Calculated properties

crystal, space group, functional, remark, formation energy [eV/atom]
Bi3K3S2Se3Te, "Cm, #8", optB86b-vdW, -, -0.83
GaRh3, "Pm-3m, #221", r²SCAN, -, -0.28
HfNbRuZn, "I4/mmm, #139", LDA, -, -0.24
AuSiSr, "P6_3/mmc, #194", LDA, doubtful: it includes the strain energy of another functional's geometry, -0.68
B4P2AsSb, R3m, PBEsol, -, -0.02
Pb2C, I-4m2, HSE06, -, 1.15
FeIn2, "Fmmm, #69", r²SCAN, not the ground state, 0.09
CsK3H3Br, Pmmm, PET-MAD-S 1.6 (machine-learned potential), -, -0.69